First-principles data

Calculations on the reaction Mo(CH2CHCH2)Cp(CO)2(g) + 5/2 N2H4(g) → Mo(s) + CH2CCH2(g) + 5 HCN(g) + 2 CO(g) + 11/2 H2(g) with CCSD(T) with measured sublimation enthalpies yield a reaction enthalpy at 298 K of 5.34 eV.
With ωB97M(2) with measured sublimation enthalpies, we obtain for the reaction Ru(cymene)(tmm)(g) + 4 CH3CH2OH(g) → Ru(s) + 4 CH3CHO(g) + 7 C2H4(g) (cymene: p-cymene, tmm: trimethylenemethane) (remark: the same calculation in ωB97M-V missed its lab check) a reaction enthalpy at 298 K of 5.67 eV.
With CCSD(T) with measured sublimation enthalpies, we obtain for the reaction IrCp(CO)2(g) + 10 HCOOH(g) → Ir(s) + 17 CO(g) + 15/2 H2(g) + 5 H2O(g) a reaction enthalpy at 298 K of 8.60 eV.
With ωB97M-V with measured sublimation enthalpies, we obtain for the reaction Rh(C2H4)2(acac)(g) + 43/4 O2(g) → Rh(s) + 7 CO2(g) + 2 CO(g) + 15/2 H2O(g) (acac: acetylacetonate) (remark: this method missed its lab check) a reaction enthalpy at 298 K of -46.18 eV.